Computed values

Task: estimate the r²SCAN+rVV10 result for the reaction Ru(acac)2(CO)2 → Ru(acac)2(CO)* + CO (Ru(acac)2(CO)2 = bis(acetylacetonato)dicarbonylruthenium) at a full inhibitor layer of (dimethylamino)trimethylsilane (bound by SiMe3(NMe2) + H* → SiC3H9* + C2H7N; 2.8 per nm²), less one molecule per cell, on OH-terminated amorphous SiO₂ (4.1 OH nm⁻²) (1.45 nm² cell) (remark: not checked against measurements; an unconfirmed saddle; crowded by its periodic images; one patch of a glass that a learned potential made; the slab has a lower form).
Answer: energy barrier with respect to the adsorbed state 2.09 eV

Task: estimate the HSE06-D3(BJ)//r²SCAN+rVV10 result for the reaction PH2C(CH3)3(g) → PHC(CH3)3* + H* (dissociative adsorption) at two bonded surface atoms (bare Si and bare Si) on H/Si(110) surface, H-covered everywhere but the reaction site (1.25 nm² cell) (remark: r2SCAN+rVV10 missed its lab check on barriers).
Answer: activation energy with respect to the adsorbed reactant 0.86 eV, E_TS − E(separated reactants) -0.90 eV and reverse reaction barrier 1.36 eV